a Pb adatom on bare AlN(10-10) was studied in GGA-PBEsol (remark: the same calculation in r2SCAN+rVV10 missed its lab check on metal adatoms), where its E$_{ads}$ (vs. isolated atom, negative = bound) equals -2.749 eV.